Simulation summary

HISS run on As1 Bi3 S3 (0 1 0) surface (space group P2_1/m), d_slab = 4.1 Å finished: theoretical direct gap E_g,dir = 1.631 eV
HISS run on Pb3SnSe2Te2 (space group Cm), (010) surface, 6.6 Å film finished: theoretical direct gap E_g,dir = 1.002 eV
HSE06 run on Hg1 S1 Se2 Zn2 (0 1 0) surface (space group Imm2), d_slab = 6.1 Å finished: theoretical direct gap E_g,dir = 2.055 eV
r²SCAN run on Zn2CdS3 (space group Cmc21) finished: theoretical direct gap E_g,dir = 2.278 eV
HSE06 run on ordered Mg0.5Cd0.5Te (11-20) surface (space group R3m), d_slab = 4.6 Å finished: theoretical direct gap E_g,dir = 3.166 eV
r2SCAN+SOC run on Ga1 In1 S2 Se1 (space group Cm) finished: theoretical direct gap E_g,dir = 0.923 eV
vdW-DF3-opt1 run on Sr2ZnWO6 (strontium zinc tungsten oxide) (space group I4/m), (1 0 0) surface plane, d_slab = 11.1 Å finished: theoretical direct gap E_g,dir = 2.711 eV
r²SCAN run on Pb2 S1 Se2 Sn1 (1 0 0) surface (space group Imm2), d_slab = 8.4 Å finished: theoretical direct gap E_g,dir = 1.277 eV